{"formula": "Ba5Pd2Zn5", "sg": "C2/m", "xc": "r2SCAN", "average QTAIM atomic volume of Ba [Å³]": 31.4, "average QTAIM atomic volume of Pd [Å³]": 29.5, "average QTAIM atomic volume of Zn [Å³]": 32.5}
{"formula": "CoNiZr6", "sg": "I4/mmm, No. 139", "xc": "r2SCAN", "shortest Zr–Co distance [Å]": 2.79, "shortest Zr–Ni distance [Å]": 2.79, "NN Zr–Zr separation [Å]": 3.16}